Simulation summary

formula; space group; system; method; remark; result; measured
C54 RuAl2; -; neutral V_Al, 24-atom cell, Al-rich; DFT-r2SCAN; -; energy of formation 3.59 eV; -
ordered Hf0.5Zr0.5Si(100) surface; Pmn2_1; 5.6 Å film; DFT-PBEsol; -; "average nearest-neighbour interatomic distance 2.527 Å; z_max − z_min of the slab's atomic positions 3.953 Å; separation of the closest pair of atoms 2.405 Å"; -
PdCuP; P-62m; -; DFT-r2SCAN; -; N(E) within ~0.4 eV of E_F 0.386 states/eV per atom; -
WMo2(001) surface; Fmmm; 20.0 Å film; DFT-PBEsol; -; "average nearest-neighbour interatomic distance 2.685 Å; z_max − z_min of the slab's atomic positions 17.60 Å; separation of the closest pair of atoms 2.646 Å"; -
titanium orthosilicate; Cmmm; Nb_Ti, 1 in 4; DFT-PBE; doubtful: it includes the strain energy of another functional's geometry; energy of substitution 1.52 eV; -
ordered In0.75Al0.25P; Amm2; -; DFT-PBE; -; formation energy per atom -0.32 eV atom⁻¹; -
ordered Si0.5Ge0.5; Cm; neutral V_Ge (site 2 of 3), 32-atom cell; GFN1-xTB (tight binding); -; theoretical E_gap (HOMO-LUMO) 0.000 eV; -
VRuN(100) surface; I-4m2; 10.1 Å film; DFT-r2SCAN; -; vacuum work function 4.18 eV; -
wurtzite CdO; P63mc; (11-20) surface, 3.6 Å film; r2SCAN+rVV10; -; E_vac − E_VBM 5.86 eV; -
YScInN3(010) surface; Imm2; 4.7 Å film; HSE03; -; theoretical smallest direct gap 2.394 eV; -
ordered Sn0.5Ge0.5S; P2_1/m; freestanding sheet, 1 layer; rev-vdW-DF2; -; formation energy per atom -0.42 eV atom⁻¹; -
PbCdI4; R-3m; In substituting for Pb, 1 in 4; SevenNet-l3i5+D3(BJ) (machine-learned potential); -; energy of substitution 0.36 eV; -
Sb3As5O12; P1; -; PBE+D3; doubtful: it includes the strain energy of another functional's geometry; formation energy per atom -1.27 eV atom⁻¹; -
ordered AlP0.5As0.5; Pmn2_1; -; DFT-PBEsol; -; "cell length a 3.942 Å; lattice constant b 7.891 Å; c lattice constant 5.567 Å; mass per unit volume 3.066 g/cc; average nearest-neighbour interatomic distance 2.390 Å; mean interatomic distance between phosphorus and its 4 nearest neighbouring atoms 2.379 Å"; -
ordered CdSe0.5Te0.5; P3m1; -; HSE06+D3(BJ); -; theoretical bandgap energy 1.23 eV; -
Zr2PtNiSn2; R3m; neutral V_Sn (10-fold site), 24-atom cell, from the pure elements; PET-OMat-S (machine-learned potential); -; energy of formation 4.21 eV; -
rutile manganese dioxide(001) surface; -; 5.7 Å film; CHGNet 0.3.0 (machine-learned potential); not the ground state; surface energy γ 1.26 J m⁻²; -
PbCdTe2; R-3m; -; MACE-MPA-0 (machine-learned potential); -; "Hill-averaged shear modulus G_H 16.02 GPa; Hill-averaged Young's modulus 42.63 GPa; elastic stiffness c11 61.96 GPa; elastic stiffness c12 33.86 GPa; elastic stiffness c13 30.70 GPa; elastic stiffness c33 62.46 GPa"; -
ilmenite-type sodium niobium oxide(10-11) surface; R-3; 4.5 Å film; DFT-r2SCAN; -; theoretical bandgap energy 4.32 eV; bulk NaNbO3 (orthorhombic perovskite, Pbcm): band gap = 3.45 eV
SiSSe; P3m1; freestanding sheet, 1 layer; PBE+D3(BJ); doubtful; hole effective mass m_h* harmonically averaged over directions 0.406 mₑ; -
YScAlN3; Pmmm; -; DFT-r2SCAN; doubtful: it includes the strain energy of another functional's geometry; YSc2N3–YAl2N3 mixing energy (Pmmm endmembers as reference) 15.89 meV/atom; -
chalcopyrite CuGaS2; I-42d; (110) surface, 9.4 Å film; DFT-PBEsol; -; E_vac − E_VBM 5.42 eV; -
CdPSe3; R-3; -; rVV10; -; theoretical bandgap energy 0.91 eV; band gap = 2.28 eV (rhombohedral)
ordered W0.25Mo0.75S0.75Te1.25; P1; P_S (site 3 of 3), 1 in 6; rVV10; doubtful: it relaxed to a cell whose proportions differ from the given one's by over 8%; energy of substitution 1.39 eV; -